Within optB88-vdW//r²SCAN+rVV10, the reaction HfCl4 → HfCl3* + Cl* at a full inhibitor layer of dichlorodimethylsilane (bound by SiMe2Cl2 → SiC2H6* + 2 Cl*; 2.0 per nm²), less one molecule per cell, on bare W(110) (1.48 nm² cell) (remark: not checked against measurements; the inhibitors move aside, over an unknown barrier) is found to have a reaction energy to the adsorbed products, relative to the separated reactants of -2.47 eV.
the reaction Mo(OH)* + H* → Mo* + H2O* on Mo/Si-terminated tetragonal MoSi2(110) was studied in rev-vdW-DF2 (remark: this method puts whole depositions too far uphill), where its reaction energy for separately adsorbed reactants and products equals 1.00 eV.
Within rev-vdW-DF2, dissociation of adsorbed SiH₃ into SiH₂* and H* on Si-terminated Mo₅Si₃(110) (remark: not checked against measurements) is found to have a reaction energy for separately adsorbed reactants and products of 0.00 eV.
Al(N(CH₃)₂)Cl₂* → AlCl₂* + N(CH₃)₂* on NiAl(110) (mixed Al/Ni termination) was studied in rev-vdW-DF2 (remark: this method puts whole depositions too far uphill), where its reaction energy for separately adsorbed reactants and products equals 0.78 eV.
Within RPBE//rev-vdW-DF2, cyclo[CCHCH(O)CHCHCH]* + O* → cyclo[CCCH(O)CHCHCH]* + OH* on Ru(10-15) (remark: not checked against measurements) is found to have a reaction energy for separately adsorbed reactants and products of -0.02 eV.
TiBr₂* dissociation to TiBr* + Br* over Si-terminated TiSi(210) (lattice constants b < c < a) was studied in optB88-vdW//rev-vdW-DF2 (remark: this method puts whole depositions too far uphill), where its reaction energy for separately adsorbed reactants and products equals 1.02 eV.
the reaction H2* → 2 H* on Mo(110) precovered with 2.3 PhEt per nm² (1.75 nm² cell, PhEt: ethylbenzene) was studied in optB88-vdW//rev-vdW-DF2 (remark: not checked against measurements; it may split as it lands), where its reaction energy for separately adsorbed reactants and products equals -0.89 eV.
Within optB88-vdW//r²SCAN+rVV10, the reaction O-H* + Ru(tmm)(CO)3 → O-Ru(CO)3(tmm·H)* (Ru(tmm)(CO)3 = tricarbonyl(trimethylenemethane)ruthenium) at a full inhibitor layer of (3-aminopropyl)triethoxysilane (bound by APTES + H* → SiC7H18NO2* + C2H6O; 1.4 per nm²) on a-SiO₂ slab with 4.1 surface OH per nm² (supercell area of 1.45 nm²) (remark: not checked against measurements; one patch of a glass that a learned potential made; the slab has a lower form) is found to have a reaction energy to the adsorbed products, relative to the separated reactants of 0.08 eV.
Within RPBE//rev-vdW-DF2, Mo(NH)(OH)Cl_ads → Mo(NH)Cl_ads + OH_ads on Mo₂N(001) (β phase, Mo/N surface termination) (remark: this method puts whole depositions too far uphill) is found to have a reaction energy for separately adsorbed reactants and products of 0.22 eV.
The reaction O-H* + MoO2Br2 → O-MoOBr2(OH)* on amorphous MoO₃ with 4.1 × 10¹⁴ OH/cm² (model of Mo native oxide) (supercell area of 1.46 nm²) was studied in r²SCAN+rVV10 (remark: not checked against measurements; one patch of a glass that a learned potential made), where its reaction energy to the adsorbed products, relative to the separated reactants equals -0.71 eV.
Within r²SCAN+rVV10//rev-vdW-DF2, dissociation of adsorbed OSiO into SiO* and O* on Si-terminated NiSi₂(111) (remark: not checked against measurements) is found to have a reaction energy for separately adsorbed reactants and products of 1.66 eV.
The reaction CF3COOH → O2CCF3* + H* on a-HfO₂ slab with 6.7 surface OH per nm² (supercell area of 1.19 nm²) was studied in rev-vdW-DF2//r²SCAN+rVV10 (remark: not checked against measurements; one patch of a glass that a learned potential made; other bonds change too), where its reaction energy to the adsorbed products, relative to the separated reactants equals -1.55 eV.
The etch step (*Ge)(*Si)(*SiH)SiH + F2(g) → (*Si)(*SiH)SiHF + *GeF (F2 breaking the Si-Ge back bond; Ge in place of one of the site's Si neighbours) on H-terminated Si(100)-(2×1), one H per dimer atom (cell area 1.18 nm²) was studied in HSE06-D3(BJ)//r²SCAN+rVV10 (remark: not checked against measurements), where its reaction energy relative to the separated reactants equals -6.00 eV.
The reaction [C4H8O]H* + Ru(EtCp)2 → [C4H8O]Ru(EtCp)* + EtCpH (Ru(EtCp)2 = bis(ethylcyclopentadienyl)ruthenium) at a full inhibitor layer of butanal (bound by butanal + H* → C4H9O*; 3.0 per nm²) on monoclinic ZrO₂(-111), hydroxylated (4.5 bridging OH per nm²) (supercell area of 1.33 nm²) was studied in ωB97M-V//r²SCAN+rVV10 (remark: not checked against measurements; the separated products may be too high), where its net reaction energy with reactants and products at infinite separation equals 1.35 eV.
Within RPBE//r²SCAN+rVV10, the reaction InMe3 → InMe2* + Me* (dissociative adsorption) on pristine Rh(111) surface (surface supercell of 0.99 nm²) (remark: not checked against measurements; its electronic state is in doubt; r2SCAN+rVV10's magnetism here may be an artefact) is found to have a reaction energy from separated reactants to product of -0.85 eV.
Within r²SCAN+rVV10, the reaction Ru(tmm)(CO)3 → Ru(tmm)(CO)2* + CO* (Ru(tmm)(CO)3 = tricarbonyl(trimethylenemethane)ruthenium) at a full inhibitor layer of acetylacetone (enol) (bound by Hacac → C5H7O2* + ½ H2; 2.7 per nm²) on pristine Cu(111) (supercell area of 1.48 nm²) (remark: not checked against measurements; the inhibitors move aside, over an unknown barrier) is found to have a reaction energy to the adsorbed products, relative to the separated reactants of -0.92 eV.
dissociation of adsorbed SiH₃Br into SiH₃* and Br* on Si-terminated TaSi₂(10-12) was studied in RPBE//rev-vdW-DF2 (remark: not checked against measurements), where its reaction energy for separately adsorbed reactants and products equals -0.87 eV.
the reaction cyclo[CCH2CH2CHCCH2CH2CH]* + O* → cyclo[CCH2CH2CHCCHCH2CH]* + OH* on Ir(111) was studied in r²SCAN+rVV10//rev-vdW-DF2 (remark: not checked against measurements), where its reaction energy for separately adsorbed reactants and products equals -0.14 eV.
Within RPBE//rev-vdW-DF2, Co(CO)_ads → Co_ads + CO_ads on Co/Si-terminated CoSi(100) (remark: this method puts whole depositions too far uphill) is found to have a reaction energy for separately adsorbed reactants and products of -0.01 eV.
the surface reaction SiFI₂* → SiFI* + I* on the Ni-terminated δ-Ni₂Si(100) surface (axes b < a < c) was studied in RPBE//rev-vdW-DF2 (remark: not checked against measurements; an adsorbate has partly split), where its reaction energy for separately adsorbed reactants and products equals -0.56 eV.
The reaction Al-O + HF → Al-F + H-O of one molecule with one Al-O bond in amorphous Al₂SiO₅ network (on average for 3 bonds taken as representative) was studied in r²SCAN+rVV10 (remark: this method missed its lab check on reaction energies; a learned potential made the glass; the search is unsure in glasses with a metal; many such bonds gave no path; at some sites the attacked bond doesn't fully break), where its ΔE_rxn (vs. free molecule + empty glass, negative = favourable) equals -0.21 eV.
Within r²SCAN+rVV10//rev-vdW-DF2, the reaction Co(cyclo[C(CHCH3)CHCHCHCH])(EtCp)* → Co(EtCp)* + cyclo[C(CHCH3)CHCHCHCH]* on Al/Co-terminated CoAl(110) (remark: this method puts whole depositions too far uphill; the energy of spin polarization is rev-vdW-DF2's; the slab's lower magnetic state isn't used) is found to have a reaction energy for separately adsorbed reactants and products of -1.05 eV.
the reaction SiBr2N(CH3)2* → SiBrN(CH3)2* + Br* on Si-terminated ZrSi2(021) (axes c < a < b) was studied in RPBE//rev-vdW-DF2 (remark: not checked against measurements), where its reaction energy for separately adsorbed reactants and products equals -0.79 eV.
Within optB88-vdW//r²SCAN+rVV10, the reaction N-H* + MoCl5 → N-MoCl4* + HCl at a full inhibitor layer of acetylacetone (enol) (bound by Hacac + NH2* → C5H7O2* + NH3; 3.4 per nm²), less one molecule per cell, on a-Si₃N₄ with 4.3 NH₂/nm² and 4.3 NH/nm² (supercell area of 1.16 nm²) (remark: not checked against measurements; its edge-sharing tetrahedra may be unusually reactive; one patch of a glass that a learned potential made; the slab has a lower form) is found to have a net reaction energy with reactants and products at infinite separation of -0.46 eV.
The reaction Hf-O + HCl → Hf-Cl + H-O of one molecule with one Hf-O bond in amorphous HfSiO₄ network (for one 2.16 Å bond chosen as representative, with 7 O around the Hf under attack and 1 Si plus 2 Hf around the leaving O, at 91° and 137° to the bond) was studied in r²SCAN on r²SCAN+rVV10 geometries (remark: the same calculation in r2SCAN+rVV10 missed its lab check on reaction energies; a learned potential made the glass; the search is unsure in glasses with a metal; the attacked bond doesn't fully break), where its ΔE_rxn (vs. free molecule + empty glass, negative = favourable) equals 0.70 eV.
The etch step (*Ge)2(*GeH)SiH + H(g) → (*Ge)(*GeH)SiH2 + *Ge• (H• breaking the Si-Ge back bond, from the Si side) on Si₀.₅Ge₀.₅(100)(2×1) with two H per dimer (one on each atom) (at a site with one Si that starts bonded to H at 1.49, Ge at 2.38, Ge at 2.39 and Ge at 2.45 Å, whose 2.39 Å bond breaks, 1.22 nm² cell) was studied in RPBE//r²SCAN+rVV10 (remark: not checked against measurements; one random arrangement of the alloy), where its product energy relative to the separated reactants equals -1.15 eV.
Within rev-vdW-DF2//r²SCAN+rVV10, the reaction O-H* + O-SiH2(NHtBu)* → (O)2SiH2* + tBuNH2 (later ligand exchange; following O-H* + SiH2(NHtBu)2 → O-SiH2(NHtBu)* + tBuNH2; the grafted Si is bonded to one O of the surface) on amorphous InGaZnO₄ with an areal OH density of 6.9 groups/nm² (surface supercell of 1.16 nm²) (remark: not checked against measurements; one patch of a glass that a learned potential made) is found to have a reaction energy to separated products at the most favorable site found of 0.28 eV.